D022 TiAl3 (I4/mmm), In substituting for Ti, 1 in 16 by r2SCAN meta-GGA => unit-cell edge length a 3.853 Å, c-axis length 8.513 Å, mean distance between the dopant and its 12 nearest neighbours 2.907 Å, per-atom volume change ΔV/V0 0.975 %
LaN2 (Fm-3m) by DFT-LDA => electronic DOS in a window of about ±0.2 eV centered on the Fermi energy 1.416 states/eV per atom, Fermi velocity averaged over the Fermi surface 2.995 10⁵ m/s
CaMg3 (P6_3/mmc), (0001) surface plane, slab thickness = 10.6 Å by HSE06 hybrid DFT (remark: doubtful) => electronic DOS in a window of about ±0.2 eV centered on the Fermi energy 0.490 states/eV per atom
B4CO4, slab cut parallel to the (110) plane, ~12 Å thick, indexed on the ordered crystal's axes by DFT (PBEsol) => electron affinity χ 3.0 eV
Sr3Zn2Al7 (C2/m), point defect V(Sr) (q = 0) (16-fold site), supercell of 36 atoms by optPBE-vdW => electronic DOS in a window of about ±0.4 eV centered on the Fermi energy 0.385 states/eV per atom
Y2CuAl3 (P3m1), point defect Zn(Cu), 1/4 substitution by r2SCAN+rVV10 => electronic DOS in a window of about ±0.4 eV centered on the Fermi energy 0.388 states/eV per atom
Heusler MnRu2Ga, (110) surface plane, slab thickness = 4.2 Å by PET-OMat-S (machine-learned potential) (remark: not the ground state) => E_surf 2.2 J m⁻²
MnBe5Te6 (Cm) by MACE-MPA-0 (machine-learned potential) => E_form -0.3 eV per atom
aluminum telluride (R-3) by SevenNet-l3i5 (machine-learned potential) => E_form -0.4 eV per atom; vs measured: Al2Te3 (phase not stated): formation enthalpy = -76.2 kcal/mol, or -0.661 eV/atom (298 K, calorimetry)
Nb2O3 (C2/c), Ta substituting for Nb, 12.5% Ta by PBEsol+DMFT => long-time d-shell moment in the paramagnet (maximum over sites) 0.091 μB, maximum instantaneous local moment of a d shell 1.511 μB
Sc6MnAs2, (10-10) film, about 12 Å thick (on the ordered crystal's own axes), with Ti for the outermost Sc by DFT (PBEsol) => average nearest-neighbor distance ⟨dNN⟩ 2.652 Å, distance between the outermost atomic planes 10.29 Å, nearest-neighbour distance from a substitution site to the rest of the slab 2.482 Å
RhAg7 (Fm-3m), point defect Zn(Ag) (next to 12 Ag), dopant: Zn, 3.57% by HISS => electronic DOS in a window of about ±0.4 eV centered on the Fermi energy 0.264 states/eV per atom
BaPd6Ge4 (P-6m2), point defect Ge(i) (q = 0), supercell size: 33 atoms, reference: pure elements by DFT (PBEsol) => defect formation enthalpy ΔHf 2.6 eV
orthorhombic SrNbO3, (100) surface plane, slab thickness = 8.5 Å by r2SCAN meta-GGA => E_surf 1.4 J m⁻²
CaZn3Al (I4mm), point defect In(Zn) (4-fold site), 1/15 substitution by HSE06 hybrid DFT => substitutional energy -0.2 eV
SrWGaO5 (C2/c) by HISS => calculated energy band gap 0.0 eV